HSE06 run on Zn3ZrTi2N6 (P31m) (remark: doubtful: it includes the strain energy of another functional's geometry) finished: enthalpy of mixing ΔH_mix from the P3m1 end members ZnZrN2 and ZnTiN2 = 11.25 meV per atom